Simulation summary

Co$_{3}$PdNi$_{2}$ in P$\bar{6}$m2, no. 187, (11$\bar{2}$0) face, 6.3 Å film by EAM (force field) -> surface energy σ 2.0 J m⁻²
Sr$_{2}$TiPtO$_{6}$ in I4/m, no. 87, (100) face, 11.0 Å film by r²SCAN -> surface energy σ 1.4 J m⁻²
MgNi6AsP3 in Amm2 by r²SCAN-L (remark: doubtful: it includes the strain energy of another functional's geometry) -> alloy formation enthalpy from the P$\bar{6}$m2 parent compounds MgNi$_{6}$As$_{4}$ and MgNi$_{6}$P$_{4}$ -2.230 meV per atom
V$_{7}$Pt in Im$\bar{3}$m, no. 229, Pt-site Ni, 1 in 4 by GGA-PBEsol -> substitutional energy 1.4 eV
Sr$_{2}$Mg$_{6}$Zn$_{3}$ in P$\bar{6}$2m, no. 189, (10$\bar{1}$0) face, 22.1 Å film by r²SCAN -> surface energy σ 0.7 J m⁻²
Ti$_{3}$VC$_{2}$Sb$_{2}$ in P3m1, no. 156, (11$\bar{2}$0) face, 8.0 Å film by HSE -> computed bandgap energy 0.0 eV
Ti$_{4}$TaRu$_{3}$Al$_{2}$ in P4mm, no. 99, neutral Ti-site vacancy (site 4 of 4), 40-atom cell by GGA-PBEsol -> average DOS within approximately ±0.4 eV of the Fermi level 0.787 states/eV per atom
Ni$_{2}$AuSn$_{4}$ in R$\bar{3}$m, no. 166, (11$\bar{2}$0) face, 10.5 Å film by r²SCAN+rVV10 -> average DOS within approximately ±0.2 eV of the Fermi level 0.469 states/eV per atom
La6SiGe2Se3 in P-1 by HSE -> computed ε(lowest unoccupied) − ε(highest occupied) 0.000 eV
CaFe2SiP in I4mm by DFT-LDA -> average DOS within approximately ±0.4 eV of the Fermi level 0.766 states/eV per atom
Hf$_{6}$VCN$_{6}$ in I4/mmm, no. 139, N-site F (site 1 of 3), 8.33% F by r²SCAN -> average DOS within approximately ±0.4 eV of the Fermi level 0.359 states/eV per atom
ZnNbF6 in P312, neutral F interstitial, 24-atom cell by r²SCAN -> maximum atomic displacement in the host lattice 0.785 Å
τ-MnAl in P4/mmm, Ag substituting for Mn, 1 in 16 by r²SCAN -> substitutional energy 1.0 eV
BaIrNiCu in R3m, no. 160, (11$\bar{2}$0) face, 8.4 Å film by rMS-RPBEl -> electron work function 3.2 eV
PtSe2 in Pa-3 by r²SCAN -> Voigt-Reuss-Hill Poisson ratio ν$_{VRH}$ 0.356, polycrystalline longitudinal sound velocity 4.217 km s⁻¹, aggregate shear-wave velocity V$_{S}$ 1.996 km s⁻¹, Debye characteristic temperature from elastic data 247.4 K
CsAuTe in Pmma, neutral Au-on-Cs antisite, 24-atom cell by DD-RSH-CAM+SOC -> computed maximum gap around the Fermi energy 2.710 eV, computed ε(lowest unoccupied) − ε(highest occupied) 2.710 eV
Ba$_{4}$InO in I4$_{1}$/a, no. 88, (001) face, 9.0 Å film by HSE (remark: doubtful: it includes the strain energy of another functional's geometry) -> surface energy σ 0.3 J m⁻²
MnCo$_{2}$Sn in P4/mmm, no. 123, neutral Co-on-Sn antisite defect, 32-atom cell by DFT-LDA -> average DOS within approximately ±0.4 eV of the Fermi level 0.749 states/eV per atom, spin polarisation of the electronic states near the Fermi level 2.64 %, net spin magnetization integrated over the cell 43.82 Bohr magnetons, largest local spin magnetic moment μ$_{spin}$ 3.133 Bohr magnetons
rock-salt InN in Fm-3m by HSE -> computed maximum gap around the Fermi energy 1.067 eV, computed ε(lowest unoccupied) − ε(highest occupied) 1.067 eV [experiment: InN (wurtzite, P63mc): band gap = 0.69 eV (298 K)]
Mg$_{2}$La$_{3}$Au$_{3}$Sn in Amm2, no. 38, (010) face, 6.5 Å film by HISS -> computed bandgap energy 0.0 eV
Ag₂CuSnSe₄ in I4̄2m, no. 121 by DFT-LDA -> computed bandgap energy 0.0 eV
Ca2MgCo2 in C2/m by HSE -> average DOS within approximately ±0.4 eV of the Fermi level 0.492 states/eV per atom, spin polarisation of the electronic states near the Fermi level -19.88 %, largest local spin magnetic moment μ$_{spin}$ 1.968 Bohr magnetons
Au$_{2}$Ag in I4$_{1}$/amd, no. 141, neutral Au-site vacancy (next to 6 Ag and 6 Au), 24-atom cell by optB88-vdW -> average DOS within approximately ±0.4 eV of the Fermi level 0.319 states/eV per atom
Ta$_{4}$MoS$_{10}$ in R3m, no. 160 by BEEF-vdW -> average DOS within approximately ±0.4 eV of the Fermi level 0.515 states/eV per atom